Computed values

According to PBE, a (111) film of Cu (about 10 Å thick) has a work function of 4.82 eV.

According to PBEsol, a Se atom occupying a Cl lattice site (SeCl) in B2 CsCl (1 out of 16) has a lattice constant a of 4.079 Å, a mean distance from the doped site to its 8 nearest neighbours of 3.587 Å and a change in volume per atom of 1.101 %.

According to PBE, a neutral Hf vacancy (VHf) in FeB-type HfSi (32-atom simulation cell, Hf-rich chemical potentials) has a defect formation energy of 3.45 eV.

According to AM05, rhombohedral KO3Br [R3m, No. 160] has a calculated widest gap near the Fermi level of 3.668 eV and a calculated gap between filled and empty levels of 3.668 eV.

At the PBEsol level, the (10-11) facet of rhombohedral Al2S3 [R-3c, No. 167] (5.0 Å thick film) shows an electron affinity of 4.26 eV.

According to PET-OMat-S (machine-learned potential), monoclinic MoCrSi2 [P2_1, No. 4] (remark: without LO-TO splitting) has a top optical phonon of 443 cm⁻¹.

According to r2SCAN, a neutral Si vacancy (VSi) (site 1 of 3) in monoclinic TaSi3C4 [Cm, No. 8] (24-atom supercell, referenced to the pure elements) has a defect formation energy of 1.64 eV.

At the PBEsol level, a vanadium atom occupying a Sn lattice site (site 2 of 2) in orthorhombic HfSn3O8 [C222, No. 21] (1 out of 12) shows a substitution energy of -1.49 eV.

According to MACE-MPA-0 (machine-learned potential), the (100) facet of monoclinic ZrSe2 [P2_1/c, No. 14] (6.4 Å thick film) has a surface energy of 0.08 J/m².

According to r2SCAN, Pb4CdSTe4 [Cm] has a lattice constant a of 7.758 Å, a lattice constant b of 4.479 Å and a lattice constant c of 18.42 Å.

According to r2SCAN, a 2D sheet of monoclinic Sb2S3 [C2/m, No. 12] (1-layer) has an electron affinity of 4.70 eV.

At the PBEsol level, a neutral Si self-interstitial (Si_i) in monoclinic Zn2GeSiN4 [Pc, No. 7] (32-atom supercell, referenced to the pure elements) shows a defect formation energy of 5.96 eV.

At the PET-OMat-S (machine-learned potential) level, an Al atom occupying a Ge lattice site (AlGe) in monoclinic Cd2Zn2SiGeS8 [C2/m, No. 12] (1 out of 4) shows a substitution energy of -1.99 eV.

According to r2SCAN+rVV10, the (001) surface of ullmannite-type PdSbS [P213] (12.5 Å film) (remark: doubtful: the gap is so narrow that the bands may be crossed or inverted) has a calculated band gap of 0.07 eV.

At the PBEsol level, CuCrTiS4 [Imma] shows a density of states within about 0.4 eV of the Fermi level of 0.322 states/eV per atom, a spin polarisation near the Fermi level of 30.52 % and a largest spin moment on one atom of 2.660 μB.

According to r2SCAN+D3(BJ), a 2D sheet of 2H-WSSe (N = 3 layers) (remark: doubtful) has an electron affinity of 3.42 eV.

According to rSCAN, Pt2Si3 [P63/mmc] has a density of states within about 0.2 eV of the Fermi level of 0.269 states/eV per atom.

At the PET-MAD-S 1.6 (machine-learned potential) level, the (100) surface of PdCu5 [C2/m] (19.0 Å film) shows a surface energy of 1.66 J/m².

According to PBEsol, the (11-20) facet of trigonal Ag2CuIn [P3m1, No. 156] (4.5 Å thick film) (remark: doubtful) has a density of states within about 0.2 eV of the Fermi level of 0.442 states/eV per atom.

At the PET-OMat-S (machine-learned potential) level, PdCoNi [P3m1] shows a volume of 12.5 Å³ per atom.

At the RPBE level, a neutral W vacancy (VW) in trigonal Nb2WCN2 [P3m1, No. 156] (supercell of 24 atoms) shows a density of states within about 0.4 eV of the Fermi level of 0.363 states/eV per atom.

According to LDA, the (001) facet of monoclinic Al2Cu [P2/m, No. 10] (19.6 Å thick film) has a density of states within about 0.2 eV of the Fermi level of 0.335 states/eV per atom.

At the LDA level, a sheet of MoPBr [R3m] (4 layers) shows a density of states within about 0.2 eV of the Fermi level of 0.367 states/eV per atom.

At the PBEsol level, K2Li8TaNbO10 [P1] shows an energy of formation of -2.33 eV per atom.

According to r2SCAN, a Ga atom occupying a Sn lattice site (GaSn) (site 2 of 3) in orthorhombic ordered Sn0.375Si0.625 [Amm2, No. 38] (1 out of 12) has a substitution energy of -0.49 eV.

At the AM05 level, the (11-20) facet of rhombohedral In2GaAl2As5 [R3m, No. 160] (4.1 Å thick film) shows an electron affinity of 3.43 eV.

According to PBEsol, HfGeSi2O8 [C222] has a static permittivity of 14.3.

At the RPBE level, the (110) facet of L21 MnAu2Al (4.5 Å thick film) shows a density of states within about 0.2 eV of the Fermi level of 0.486 states/eV per atom, a spin polarisation near the Fermi level of -5.44 % and a largest spin moment on one atom of 4.145 μB.

At the LDA level, a (001) thin film of LaSb (t ≈ 13 Å, outermost La atoms replaced with Lu) (remark: doubtful) shows a work function of 4.61 eV.

At the LDA level, the (110) surface of stishovite (SiO2) [P42/mnm] (14.8 Å film) shows an electron affinity of 4.46 eV. Measurements on SiO2 (amorphous) find an electron affinity of 0.9 eV (298 K).

At the PBE level, Si substituting for As in NiAsSe [P213] (1 in 8) shows a lattice constant a of 5.861 Å, a mean distance from the doped site to its 4 nearest neighbours of 2.393 Å and a change in volume per atom of -0.932 %.

According to SCAN, monoclinic Al3Ga3As4Sb2 [Cm, No. 8] (remark: doubtful: it includes the strain energy of another functional's geometry) has an energy of mixing from Ga3As2Sb and Al3As2Sb in the Imm2 structure of 3.240 meV/atom.